First-principles data

We ran r2SCAN+rVV10 on La:ZrO2 in the antipolar Pbca phase, 18.8 cation% La, with compensating V_O on 4.69% of O sites (stress-free, one quasi-random Zr26La6O61 cell) (remark: not checked against measurements) and found that its energy above the monoclinic phase is -24.2 meV per formula unit. When the point defect Pt_Zn in ZnInGaO4 (R3m, #160) is calculated with r²SCAN, the closest platinum–oxygen distance, charge state +3 is 1.92 Å, the Δr(Pt) from the lattice site, q = +3 is 0.22 Å, the closest platinum–oxygen distance, charge state +2 is 1.99 Å, the Δr(Pt) from the lattice site, q = +2 is 0.17 Å, the closest platinum–oxygen distance, charge state +1 is 2.04 Å and the Δr(Pt) from the lattice site, q = +1 is 0.33 Å. We ran scalar-relativistic r2SCAN on an isolated pair of neutral O and Ag atoms (lowest electronic state found, positive if the Ag end is positive) and found that its electric dipole moment at an internuclear distance of 1.1 Å is -0.96 D, its electric dipole moment at an internuclear distance of 1.2 Å is 0.06 D, its electric dipole moment at an internuclear distance of 1.3 Å is 1.11 D, its electric dipole moment at an internuclear distance of 1.4 Å is 2.04 D, its electric dipole moment at an internuclear distance of 1.5 Å is 2.81 D and its electric dipole moment at an internuclear distance of 1.6 Å is 3.39 D. When decomposition of adsorbed Mo(PF2)2(PF3)3 to adsorbed Mo(PF2)(PF3)3 and adsorbed PF2 on the Mo(110) surface is calculated with RPBE//rev-vdW-DF2 (remark: a bond is so stretched that an adsorbate may be little more than its pieces; the path may not begin at the reactant's pose), the activation barrier relative to the adsorbed reactant is 0.39 eV. We ran LAK on r2SCAN geometries on SiC (polytype 4H, P63mc) with 3.8×10²⁰ cm⁻³ of P impurities at 0.781% occupancy of the Si sublattice (periodic array of neutral dopants, site beside 4 C (quasi-cubic), at the undoped r2SCAN lattice, site symmetry 3m, no spin-orbit coupling) (remark: not checked against measurements; another form is close in energy, and other methods may prefer it) and found that its Fermi level relative to the conduction band minimum in the rigid-band model of the undoped host with the same number of electrons is 0.207 eV and its rigid-band density of states at the Fermi level of the undoped host at the same electron concentration is 4e+21 per eV per cm³. We ran RPA+rSE@PBEsol//r2SCAN+rVV10 on Mo(CO)6 adsorbed on the α-quartz SiO2 (0001) surface (9.7 geminal silanols nm⁻²) (coverage 0.70 per nm², intact) (remark: not checked against measurements) and found that its E_ads (negative for stable adsorption) is -0.54 eV. We ran r2SCAN+rVV10 on wz-GaN with a cation-site Y concentration of 16.7% ((0001) film at -2% biaxial strain, one quasi-random Ga40Y8N48 cell, single domain) (remark: not checked against measurements) and found that its e33 is 0.90 C/m², its e31 is -0.70 C/m², its e15 is -0.51 C/m² and its effective piezoelectric stress coefficient e31,f of a clamped film is -1.05 C/m². When the reaction Si-N + HCl → Si-Cl + H-N of one molecule with one Si-N bond in Si3N4 (amorphous) (at one 1.8 Å bond picked as typical, with the attacked Si bonded to 4 N, and the leaving N to 3 Si at angles of 100° and 135° to the bond) is calculated with r2SCAN+rVV10 (remark: this method missed its lab check on reaction energies; a learned potential made the glass; other bonds change too; the molecule splits at another bond first), the reaction energy ΔE referenced to the isolated molecule and the bare glass, negative if favorable is 1.24 eV. We ran optB88-vdW//r2SCAN+rVV10 on tetrakis(dimethylamido)hafnium adsorbed on a full inhibitor layer of trichloro(propyl)silane (bound by Si(nPr)Cl3 → SiC3H7Cl* + 2 Cl*; 1.3 per nm²) on bare Ru(0001) (1.57 nm² cell) (remark: not checked against measurements; the inhibitors move aside, over an unknown barrier) and found that its ΔE_ads for the molecularly adsorbed state (negative = stable) is -1.60 eV. We ran harmonic transition-state theory on optB88-vdW//rev-vdW-DF2 on PF2_ad → PF_ad + F_ad on δ-Ni2Si (100) (Ni-terminated, axes b < a < c) (remark: the same calculation in rev-vdW-DF2 missed its lab check on barriers) and found that its lg(k_fwd/s⁻¹) at 200 °C is 2.9, its lg(k_fwd/s⁻¹) at 300 °C is 4.6, its lg(k_fwd/s⁻¹) at 400 °C is 5.8 and its log10(k_rev/s⁻¹) at 300 °C, per site at unit coverages is 2.4. When a C atom (in C6H6N; bonded to H and 2 C; one of 5 alike) of the adsorbed product of the step OH* + aniline → NHPh* + H2O on OH-terminated m-HfO2(-111) (terminal OH: 2.3 nm⁻², bridging OH: 2.3 nm⁻²) (coverage 0.76 per nm²) is calculated with HSE06 ΔSCF on r2SCAN+rVV10 geometries (remark: not checked against measurements; the product may have lower forms), the core-level C 1s binding-energy shift (relative to C bonded to H and 2 C in gaseous aniline, 1.39 and 1.40 Å from its heavy neighbours) is -0.63 eV. We ran LC-ωPBE-D3(BJ)/SMD//B3LYP-D4 on the OH⁻-induced splitting of the Si–N bond of the water-solvated silicon nitride cluster Si(NH2)2(OH)-N(SiH3)2 (3 further explicit waters, etchant at 1 mol/L, associative path) (remark: this method missed its lab check; ωB97M-V's Si-N barriers are far below those from measured etch rates) and found that its Gibbs free energy of activation ΔG‡ at 25 °C for the greatest climb from the reactants or any previously reached minimum is 62.5 kJ/mol and its lg(k/s⁻¹) per bond from Eyring theory at 25 °C and c(etchant) = 1 mol/L is 1.8. We ran DD-PBE0 on substitutional F at the O site in a-InGaZnO with In:Ga:Zn = 1:3:6 (at an O site originally bonded to Ga at 1.84 Å, Zn at 1.99 Å, Zn at 2.01 Å, Zn at 2.07 Å) (remark: a learned potential made the glass; not checked against measurements; one site in one model) and found that its transition level ε(+1/−1) measured down from the CBM is -0.12 eV. When an In atom (bonded to 6 O; 2.72 Å from the defect) at an O vacancy holding two H (charge +2; as one H on metal and a hydroxyl; the missing O was bonded to 1 In and 2 Ga; nearest metals In at 1.8 Å, Ga at 1.8 Å, Ga at 2.7 Å, Ga at 2.9 Å and Ga at 3.5 Å) in amorphous indium-gallium oxide (3:1 In:Ga) is calculated with r²SCAN (remark: such values missed their lab check, which had only other elements; a learned potential made the glass), the ¹¹⁵In nuclear quadrupole coupling constant (C_Q) is 201 MHz and the ηQ is 0.60. When an O atom (neighbours Zn at 1.96 Å (which has 4 O), Zn at 2.06 Å (5 O), In at 2.11 Å (4 O), In at 2.17 Å (6 O)) in amorphous mixed oxide of indium, gallium and zinc in the atomic proportions 2:1:2 (defect-free, quenched sample 1, 1 eV broadening, energy scale calibrated to ZnO's measured peak) is calculated with r2SCAN with half a core hole (remark: such values missed their lab check; a learned potential made the glass), the O K-edge XANES onset energy at σ = 0.25 Mb is 531.95 eV, the centroid energy of the O K-edge absorption spectrum between 528 and 548 eV is 538.35 eV, the energy of the 1st of 3 peaks in the oxygen K-edge X-ray absorption spectrum is 535.4 eV, the photon energy of O K-edge absorption peak 2 of 3 is 536.9 eV and the oxygen K-edge NEXAFS peak position (3rd peak out of 3) is 539.8 eV. We ran r2SCAN+rVV10 on the short-circuited TiC(111)/wz-Al0.67Sc0.33N(0001)/TiC(111) heterostructure with each electrode terminated by its C plane (8 cation planes thick, ordered alloy with zigzag chains of the rarer cation, rock-salt TiC strained to fit the film, single domain) (remark: not checked against measurements; the electrode is strained by up to 7.1%; an electrode reconstructed; an interface reacted; a band edge is near the Fermi level in r2SCAN+rVV10, so carriers may spill into the film) and found that its out-of-plane electric field in the film (negative when opposite to the polarization) is -8.7 MV/cm. We ran CCSD(T) with measured sublimation enthalpies and rev-vdW-DF2's formation energy of the solid on the reaction Ti(N(CH3)2)2Cl2(g) + 11/3 Al(C2H5)3(g) → Al3Ti(s) + 2/3 AlCl3(g) + 2 CH3NCH2(g) + 11 C2H4(g) + 13/2 H2(g) and found that its ΔHr at 298 K is 10.29 eV. When Ca- and W-codoped o-Hf0.5Zr0.5O2 (Pca2₁), Ca at 6.25% and W at 6.25% of the cation sublattice (stress-free, one quasi-random Hf14Zr14Ca2W2O64 cell, single domain, axis 1 the long one and 3 along the polarization as counted from fluorite) is calculated with PBEsol (remark: not checked against measurements), the e33 is -1.48 C/m², the e31 is -1.85 C/m², the e32 is -1.57 C/m², the e15 is -0.26 C/m² and the e24 is 0.72 C/m². We ran RPBE ΔSCF on r2SCAN+rVV10 geometries on an N atom (bonded to H and 2 C, and to Ru of the surface) of intact adsorbed HNEt2 on clean (110)-oriented RuAl surface (coverage 1.00 per nm²) (remark: not checked against measurements) and found that its core-level N 1s binding-energy shift (relative to N bonded to H and 2 C in gaseous HNEt2, after adding the adsorbate-free surface's work function) is 0.25 eV. When an ordered substitutional alloy with B occupying 1/8 of the Ga sites in GaAs (F-43m, #216) (neutral Ga7BAs8 cell of symmetry F-43m, in tension along [111], other stresses relaxed) is calculated with r²SCAN, the [1-10] lateral strain at a longitudinal tensile strain of 1% is -0.2 %, the [1-10] lateral strain at a longitudinal tensile strain of 2.5% is -0.4 %, the [1-10] lateral strain at a longitudinal tensile strain of 5% is -0.8 %, the [1-10] lateral strain at a longitudinal tensile strain of 7.5% is -1.0 %, the [1-10] lateral strain at a longitudinal tensile strain of 8.8% is -1.1 % and the [1-10] lateral strain at a longitudinal tensile strain of 10% is -1.2 %. We ran PBEsol on layered hexagonal (held flat) AlN with Er on 16.7% of the cation sites (stress-free, one quasi-random Al40Er8N48 cell) (remark: not checked against measurements) and found that its total energy relative to the wurtzite structure is 186.7 meV per formula unit. When gaseous PdF2 (name: palladium difluoride) is calculated with ωB97X-D3(BJ) (remark: a ground state's spin is unsure), the charge on the Pd atom from Hirshfeld population analysis (HPA) is 0.80 e, the Hirshfeld net atomic charge on each fluorine is -0.40 e, the spin population (Hirshfeld) of the palladium atom is 1.58 and the integrated spin density on each F atom (Hirshfeld partitioning) is 0.21. When the gas-phase dissociative ionization e⁻ + P(tBu) → P⁺ + tBu + 2 e⁻ is calculated with r2SCAN-D4//ωB97X-D3(BJ) (remark: not checked against measurements), the thermodynamic threshold (T = 0 K) is 12.88 eV. When SO2(OH) → SO2 + OH (gas phase) is calculated with B2GP-PLYP-D3(BJ)//ωB97X-D3(BJ) (remark: not checked against measurements), the bond dissociation energy (BDE) at 0 K is 1.08 eV. When a substitutional Ag atom in the top layer of Cu(110) is calculated with BEEF-vdW on rescaled rev-vdW-DF2 geometries (remark: the same calculation in rev-vdW-DF2 missed its lab check on pure metals), the energy to replace one copper atom with silver using the elemental solids as reservoirs is -0.16 eV and the solute segregation energy (zero at the corresponding site 3.7 Å deep, negative where this site is more stable) is -0.61 eV. We ran DD-PBE0 on HSE06 geometries on the point defect F_O in monoclinic ZrO2 (charge 0, spin 1/2, on the O site with 3 Zr at a mean 2.09 Å, about C1 symmetry, nucleus: Zr with 7 O at 2.06 to 2.29 Å, 5.73 Å from the atom with the most spin) (remark: hardly checked against measurements for such a metal; much of the isotropic part may be the PAW potential's error; the isotropic part is numerically unsure by about 3 MHz; the orbital term is left out, and may be large; the isotropic part lacks core polarization) and found that its ⁹¹Zr isotropic hyperfine coupling constant is -6.84 MHz. When F on O's site in amorphous In-Ga-Zn oxide (In:Ga:Zn = 4:2:3) (at an O site originally bonded to Ga at 1.89 Å, Ga at 1.92 Å, In at 2.29 Å, In at 2.30 Å, Fermi level at the conduction band minimum, against ½F2 and ½O2) is calculated with HISS (remark: a learned potential made the glass; not checked against measurements; one site in one model), the charged-state formation energy (q = +1) is -0.52 eV and the charged-state formation energy (q = -1) is 1.14 eV. We ran PBEsol on wurtzite GaN with La on 16.7% of the cation sites ((0001) film at 0% biaxial strain, one quasi-random Ga40La8N48 cell) (remark: not checked against measurements) and found that its clamped static relative permittivity perpendicular to the c axis is 13.45 and its εzz (static, z ∥ c) at constant strain is 15.40. When In single atom on free-standing 1H-phase MoS2 monolayer with one Re dopant occupying one Mo site is calculated with HSE06+rVV10 on r2SCAN+rVV10 geometries (remark: not checked against measurements), the trans-sheet penetration energy barrier measured from the as-landed position is 5.53 eV. When a Ga atom (neighbours O at 1.81, 1.83, 1.85 and 2.00 Å; nearest metal Ga at 2.83 Å; 2.19 Å from the defect) at an O vacancy (charge +2; the missing O was bonded to 2 In and 1 Ga; nearest metals In at 2.1 Å, In at 2.2 Å, Ga at 2.2 Å, In at 3.2 Å and In at 3.9 Å) in amorphous mixed oxide of indium, gallium and zinc in the atomic proportions 4:1:1 is calculated with r²SCAN (remark: not checked against measurements; a learned potential made the glass; without the cell's charged background, about 0.2 eV higher per unit of positive charge; with the core hole its sign may differ), the initial-state contribution to the Ga 1s binding energy shift from the average over Ga atoms in the defect-free film is 0.46 eV and the Ga 1s binding energy shift in the initial-state approximation, relative to the same atom without the defect is 0.62 eV. We ran G0W0 from r2SCAN + r2SCAN relaxation energies on the point defect C_O in YAG (Y3Al5O12) (Ia-3d, #230) (remark: an unsure finite-size correction; a charge may not be stable; the host's gap may be too narrow; not converged with the cell's size; not checked against measurements) and found that its transition level ε(+4/+3) measured from the VBM is 3.13 eV and its transition level ε(+3/+2) measured from the VBM is 2.99 eV. We ran rev-vdW-DF2 on an adatom of Pt on free-standing monolayer 1T-HfS2 (remark: not checked against measurements) and found that its binding energy of the free neutral atom to the sheet (positive if bound) is 4.62 eV.